{"compound": "β-GaN", "system": "point defect Cr_{Ga}, 1 in 27", "method": "HSE06", "remark": "doubtful: the run may have ended in a false, metastable or unconverged electronic or spin state", "theoretical largest energy gap near the Fermi level [eV]": 1.522, "measured": "undoped GaN (sphalerite, F-43m): band gap 3.27 eV"}
{"compound": "Mg3CdZn2Te6", "space_group": "Cm", "system": "Li substituting for Zn (site 1 of 2), 25% Li", "method": "HSE06", "theoretical largest energy gap near the Fermi level [eV]": 2.450, "theoretical ε(lowest unoccupied) − ε(highest occupied) [eV]": 0.000}
{"compound": "CsKZnSn", "space_group": "Ama2, No. 40", "system": "point defect Vac_{Cs}⁰, 32-atom cell", "method": "PBEsol", "theoretical largest energy gap near the Fermi level [eV]": 0.580, "theoretical ε(lowest unoccupied) − ε(highest occupied) [eV]": 0.000}
{"compound": "SrHgAs₂O₇", "space_group": "P-1, No. 2", "method": "r2SCAN0+SOC", "theoretical largest energy gap near the Fermi level [eV]": 4.224, "theoretical ε(lowest unoccupied) − ε(highest occupied) [eV]": 4.224}